[r²SCAN] alpha-quartz SiO2, fluorine–fluorine complex (F_O–F_O), energetically preferred configuration in each charge state (remark: the pair may not be bound; not checked against measurements): relaxation volume at charge +2, Fermi level at the top of the valence band = -10.9 Å³, relaxation volume for q = +2, EF at the CBM = 19.0 Å³, dΔE_f/dε for (001) in-plane biaxial strain (positive in tension), q = +2, εF = 0 at the VBM = 57 meV/%, dE_f/dε for uniaxial stress ∥ [100] (ε > 0 in tension, q = +2, EF = E_VBM, min. over orientations) = -15 meV/%, formation energy change per unit tensile strain under [100] uniaxial stress, highest value over orientations, q = +2, EF at the valence band maximum = 66 meV/%
[HSE] baddeleyite-type HfO2, carbon–carbon complex (C_O–C_O), charge +1, spin 1/2, on the O site with 3 Hf at a mean 2.08 Å and the O site with 3 Hf at a mean 2.08 Å, about C1 symmetry, nucleus: C with 1 C at 1.30 Å and 3 Hf at 2.29 to 2.62 Å, part of the defect and with the most spin: A_iso(¹³C) = 1.08 MHz, dipolar ¹³C hyperfine coupling constant T (A∥ = a_iso + 2T) = 22.4 MHz, Voronoi spin population of the atom = 0.274 electrons, s-orbital spin population in the atom's PAW sphere = 0.004 electrons, net p-electron spin within the atom's projector augmented-wave sphere = 0.104 electrons
[transition-state theory on rev-vdW-DF2//r²SCAN+rVV10] disordered RuO2 layer on Ru(0001), with 3.8 OH per nm² (a model of ruthenium's native oxide), reaction OH* + BuSH → SBu* + H2O (BuSH = butanethiol), in-plane cell area 1.57 nm², pressure of the gas 10 Pa (remark: not checked against measurements; its electronic state is in doubt; one patch of a glass that a learned potential made; other bonds change too): Ea,des of the gaseous product at 250 °C (Arrhenius) = 0.93 eV, base-10 logarithm of the product desorption rate constant in s⁻¹ at 250 °C = 7.8
[CCSD(T)//PBE0-D3(BJ)] gas-phase reaction ZnCl(NHEt) → ZnHCl + HN=CHMe (remark: not checked against measurements): enthalpy of activation, ΔH‡, at T = 298 K for one step = 168.8 kJ/mol
[ωB97X-D3(BJ)] intermediate in the gas-phase ligand-exchange reaction MoI4 + AlH3 → MoHI3 + AlH2I, triplet, with both the old and the new bonds, off the path: Al-I internuclear distance for the bond formed in going from reactants to products = 2.63 Å, Mayer bond index of the Al-I bond that the reaction creates = 0.56
[PBE0-D3(BJ)//ωB97X-D3(BJ)] gas-phase dipolar dissociation e⁻ + Te(SiH3) → SiH3⁺ + Te⁻ + e⁻ (remark: not checked against measurements): thermochemical threshold Eth(0 K) = 8.99 eV
[BEEF-vdW on rescaled rev-vdW-DF2 geometries] Ta_Mo defect 2.4 Å beneath the Si-terminated (110) surface of Mo3Si (remark: the same calculation in rev-vdW-DF2 missed its lab check on pure metals): formation energy of substitutional Ta on the Mo site (referenced to the elemental solids) = -0.08 eV, E_seg (vs. equivalent site 4.1 Å deep, negative when this site is preferred) = 0.07 eV
[r²SCAN] L10 PdCd (remark: not checked against measurements): (ħω_p,a)² = 39.9 eV², (ħω_p,c)² = 74.4 eV²